First-principles data

ScInN2 in R3m by DFT (PBEsol) → bulk modulus 142 GPa